Calculated properties

interstitial hydrogen in amorphous gallium zinc oxide (Ga:Zn = 2:1), 168-atom sample no. 8; HISS + transition-state theory with r²SCAN prefactors (remark: a learned potential made the glass; the activation energy is too high, to judge by measurements); log₁₀(D / cm² s⁻¹) in charge state +1 at 100 °C: -20.5; log₁₀(D / cm² s⁻¹) in charge state +1 at 200 °C: -16.3; log₁₀(D / cm² s⁻¹) in charge state +1 at 300 °C: -13.6; log₁₀(D / cm² s⁻¹) in charge state +1 at 400 °C: -11.8
an O vacancy in amorphous InGaZnO4 (cooled at 3 K/ps), mean over samples; HSE06 (relaxed in HSE06) + transition-state theory with r²SCAN prefactors (remark: a learned potential made the glass; not checked against measurements); log₁₀(D / cm² s⁻¹) in charge state +2 at 100 °C: -22.2; log₁₀(D / cm² s⁻¹) in charge state +2 at 200 °C: -17.7; log₁₀(D / cm² s⁻¹) in charge state +2 at 300 °C: -14.7; log₁₀(D / cm² s⁻¹) in charge state +2 at 400 °C: -12.7
interstitial H in amorphous Ga-Zn oxide (Ga:Zn = 1:5), 150-atom sample no. 7; HSE06 (relaxed in HSE06) + transition-state theory with r²SCAN prefactors (remark: a learned potential made the glass; the activation energy is too high, to judge by measurements); log₁₀(D / cm² s⁻¹) at 300 °C for E_F = E_CBM, including trapping at q = -1: -12.9; log₁₀(D / cm² s⁻¹) at 400 °C for E_F = E_CBM, including trapping at q = -1: -11.1
interstitial hydrogen in amorphous indium zinc oxide (In:Zn = 2:1), 168-atom sample no. 1; HSE06 + transition-state theory with r²SCAN prefactors (remark: a learned potential made the glass; the activation energy is too high, to judge by measurements); log₁₀(D / cm² s⁻¹) in charge state +1 at 100 °C: -18.0; log₁₀(D / cm² s⁻¹) in charge state +1 at 200 °C: -14.2; log₁₀(D / cm² s⁻¹) in charge state +1 at 300 °C: -11.8; log₁₀(D / cm² s⁻¹) in charge state +1 at 400 °C: -10.2
oxygen vacancy in amorphous In–Ga–O (In:Ga = 3:1), 180-atom sample no. 3; HISS + transition-state theory with r²SCAN prefactors (remark: a learned potential made the glass; not checked against measurements); log₁₀(D / cm² s⁻¹) at 200 °C for E_F = E_CBM, including trapping at q = 0: -15.7; log₁₀(D / cm² s⁻¹) at 300 °C for E_F = E_CBM, including trapping at q = 0: -13.1
interstitial H in a non-crystalline In-Ga-Zn mixed oxide (In:Ga:Zn = 2:1:3 by moles of metal), 162-atom sample no. 1; HISS + transition-state theory with r²SCAN prefactors (remark: a learned potential made the glass; the activation energy is too high, to judge by measurements); log₁₀(D / cm² s⁻¹) in charge state +1 at 100 °C: -21.3; log₁₀(D / cm² s⁻¹) in charge state +1 at 200 °C: -17.1; log₁₀(D / cm² s⁻¹) in charge state +1 at 300 °C: -14.4; log₁₀(D / cm² s⁻¹) in charge state +1 at 400 °C: -12.4
interstitial hydrogen in amorphous indium gallium oxide (In:Ga = 1:2), 180-atom sample no. 6; HISS + transition-state theory with r²SCAN prefactors (remark: a learned potential made the glass; the activation energy is too high, to judge by measurements); log₁₀(D / cm² s⁻¹) in charge state +1 at 100 °C: -18.2; log₁₀(D / cm² s⁻¹) in charge state +1 at 200 °C: -14.7; log₁₀(D / cm² s⁻¹) in charge state +1 at 300 °C: -12.4; log₁₀(D / cm² s⁻¹) in charge state +1 at 400 °C: -10.7
oxygen vacancy in amorphous In–Ga–Zn–O (In:Ga:Zn = 2:1:1), 171-atom sample no. 3; HSE06 (relaxed in HSE06) + transition-state theory with r²SCAN prefactors (remark: a learned potential made the glass; not checked against measurements; the highest saddle's energy is only estimated); log₁₀(D / cm² s⁻¹) in charge state +2 at 100 °C: -17.7; log₁₀(D / cm² s⁻¹) in charge state +2 at 200 °C: -14.0; log₁₀(D / cm² s⁻¹) in charge state +2 at 300 °C: -11.6; log₁₀(D / cm² s⁻¹) in charge state +2 at 400 °C: -9.9
an O vacancy in amorphous In-Ga-Zn oxide (In:Ga:Zn = 4:2:3), 168-atom sample no. 5; HSE06 (relaxed in HSE06) + transition-state theory with r²SCAN prefactors (remark: a learned potential made the glass; not checked against measurements); log₁₀(D / cm² s⁻¹) at 100 °C for E_F = E_CBM, including trapping at q = 0: -21.9; log₁₀(D / cm² s⁻¹) at 200 °C for E_F = E_CBM, including trapping at q = 0: -17.5; log₁₀(D / cm² s⁻¹) at 300 °C for E_F = E_CBM, including trapping at q = 0: -14.6; log₁₀(D / cm² s⁻¹) at 400 °C for E_F = E_CBM, including trapping at q = 0: -12.6
an O vacancy in amorphous In-Ga-Zn oxide (In:Ga:Zn = 5:1:6), 162-atom sample no. 2; HISS + transition-state theory with r²SCAN prefactors (remark: a learned potential made the glass; not checked against measurements; corrected for the glass's own relaxation); log₁₀(D / cm² s⁻¹) at 300 °C for E_F = E_CBM, including trapping at q = 0: -14.8; log₁₀(D / cm² s⁻¹) at 400 °C for E_F = E_CBM, including trapping at q = 0: -12.6
interstitial H in amorphous In-Ga-Zn oxide (In:Ga:Zn = 2:2:1), 168-atom sample no. 4; HSE06 + transition-state theory with r²SCAN prefactors (remark: a learned potential made the glass; the activation energy is too high, to judge by measurements); log₁₀(D / cm² s⁻¹) at 100 °C for E_F = E_CBM, including trapping at q = -1: -18.6; log₁₀(D / cm² s⁻¹) at 200 °C for E_F = E_CBM, including trapping at q = -1: -15.1; log₁₀(D / cm² s⁻¹) at 300 °C for E_F = E_CBM, including trapping at q = -1: -12.9; log₁₀(D / cm² s⁻¹) at 400 °C for E_F = E_CBM, including trapping at q = -1: -11.4
oxygen vacancy in amorphous In–Zn–O (In:Zn = 1:2), 156-atom sample no. 3; HSE06 + transition-state theory with r²SCAN prefactors (remark: a learned potential made the glass; not checked against measurements); log₁₀(D / cm² s⁻¹) at 100 °C for E_F = E_CBM, including trapping at q = 0: -19.7; log₁₀(D / cm² s⁻¹) at 200 °C for E_F = E_CBM, including trapping at q = 0: -15.9; log₁₀(D / cm² s⁻¹) at 300 °C for E_F = E_CBM, including trapping at q = 0: -13.4; log₁₀(D / cm² s⁻¹) at 400 °C for E_F = E_CBM, including trapping at q = 0: -11.7
interstitial H in amorphous Ga2O3, 180-atom sample no. 3; DD-PBE0 + transition-state theory with r²SCAN prefactors (remark: a learned potential made the glass; the activation energy is too high, to judge by measurements); log₁₀(D / cm² s⁻¹) at 100 °C for E_F = E_CBM, including trapping at q = -1: -27.7; log₁₀(D / cm² s⁻¹) at 200 °C for E_F = E_CBM, including trapping at q = -1: -22.0; log₁₀(D / cm² s⁻¹) at 300 °C for E_F = E_CBM, including trapping at q = -1: -18.3; log₁₀(D / cm² s⁻¹) at 400 °C for E_F = E_CBM, including trapping at q = -1: -15.7
interstitial H in amorphous Ga-Zn oxide (Ga:Zn = 5:1), 174-atom sample no. 6; HSE06 + transition-state theory with r²SCAN prefactors (remark: a learned potential made the glass; the activation energy is too high, to judge by measurements); log₁₀(D / cm² s⁻¹) in charge state +1 at 100 °C: -25.3; log₁₀(D / cm² s⁻¹) in charge state +1 at 200 °C: -20.0; log₁₀(D / cm² s⁻¹) in charge state +1 at 300 °C: -16.5; log₁₀(D / cm² s⁻¹) in charge state +1 at 400 °C: -14.0
interstitial hydrogen in amorphous indium gallium oxide (In:Ga = 2:1), 180-atom sample no. 2; HISS + transition-state theory with r²SCAN prefactors (remark: a learned potential made the glass; the activation energy is too high, to judge by measurements); log₁₀(D / cm² s⁻¹) in charge state +1 at 100 °C: -17.7; log₁₀(D / cm² s⁻¹) in charge state +1 at 200 °C: -14.2; log₁₀(D / cm² s⁻¹) in charge state +1 at 300 °C: -11.9; log₁₀(D / cm² s⁻¹) in charge state +1 at 400 °C: -10.4
oxygen vacancy in amorphous In–Ga–Zn–O (In:Ga:Zn = 1:1:4), 156-atom sample no. 4; HSE06 + transition-state theory with r²SCAN prefactors (remark: a learned potential made the glass; not checked against measurements; the highest saddle's energy is only estimated); log₁₀(D / cm² s⁻¹) in charge state +2 at 100 °C: -21.2; log₁₀(D / cm² s⁻¹) in charge state +2 at 200 °C: -16.8; log₁₀(D / cm² s⁻¹) in charge state +2 at 300 °C: -14.0; log₁₀(D / cm² s⁻¹) in charge state +2 at 400 °C: -12.0